Sc₃GaO in P6₃/mmc, (101̄0) face, t_film = 5.3 Å
functional: SevenNet-l3i5 (machine-learned potential)
γ_surf: 1.2 J m-2

Zr₂TaSi₂ in P4/mbm, (100) face, t_film = 10.2 Å
functional: PET-OMAD-S (machine-learned potential)
γ_surf: 2.5 J m-2

C14 HfFe2 in P63/mmc, (10-10) surface, 4.2 Å film
functional: DFT-PBEsol
γ_surf: 2.8 J m-2

RhAl₄Ge in I4₁/amd, (110) face, t_film = 6.3 Å
functional: MACE-MPA-0 (machine-learned potential)
γ_surf: 1.1 J m-2

RbBa₂TaO₅ in Immm, (100) face, t_film = 8.1 Å
functional: DFT-HSE06
γ_surf: 0.6 J m-2

La₄Ag₃Sn in I4/mmm, (100) face, t_film = 13.5 Å
functional: PET-OMat-S (machine-learned potential)
γ_surf: 0.6 J m-2

Ba3Pd3Cu in C2/m, (001) surface, 14.9 Å film
functional: DFT (LDA)
remark: doubtful: it includes the strain energy of another functional's geometry
γ_surf: 0.9 J m-2

CaScSe2 in P4/nmm, (100) surface, 4.0 Å film
functional: DFT-r2SCAN
γ_surf: 0.8 J m-2

InSn2Te4 in I-42d, (110) surface, 11.1 Å film
functional: PET-OMat-S (machine-learned potential)
γ_surf: 0.1 J m-2

BaZnO2 in Pna21, (100) surface, 9.5 Å film
functional: DFT-HSE06
γ_surf: 0.5 J m-2

Pt5NiGeSi2 in I-4m2, (100) surface, 5.8 Å film
functional: HISS
remark: doubtful: it includes the strain energy of another functional's geometry
γ_surf: 1.5 J m-2

tetragonal CeC₂ in I4/mmm, (110) face, t_film = 7.9 Å
functional: r2SCAN+D4
γ_surf: 0.9 J m-2

InGaTe3 in P21/c, (010) surface, 8.1 Å film
functional: PET-OMAD-S (machine-learned potential)
γ_surf: 0.2 J m-2

Ti₂N in P3̄1m, (101̄0) face, t_film = 11.8 Å
functional: DFT-r2SCAN
γ_surf: 2.4 J m-2

MgYSc₄ in P4/mmm, (101) face, t_film = 9.6 Å
functional: DFT-PBEsol
γ_surf: 1.2 J m-2

PtPS in P2₁3, (001) face, t_film = 8.7 Å
functional: HSEsol+SOC
remark: doubtful: it includes the strain energy of another functional's geometry
γ_surf: 0.4 J m-2